Computed values

Sr2CaAu (0 1 0) [Pnma], slab thickness = 5.2 Å by r2SCAN+SOC (remark: doubtful: it includes the strain energy of another functional's geometry) → surface energy σ 0.5 J/m^2